First-principles data

ωB97X-D3(BJ) predicts that gaseous CBr3 (name: tribromomethyl radical) has a C–Br distance (center to ligand) of 1.854 Å and a θ(Br–C–Br) of 118 degrees.